Computed values

Re5CoAl3 in Fmm2
functional: DFT-r2SCAN
net magnetic moment μ: 0.00 μB per atom